Q: What does r2SCAN meta-GGA give for a substitutional Mn impurity at the C site in 4H-silicon carbide (4H polytype, quasi-cubic (k) C site, charge +2, 3 unpaired electrons, Mn relaxed off the site, like an interstitial beside a vacancy)?
A: The distance of the manganese atom from its nominal lattice position is 1.43 Å.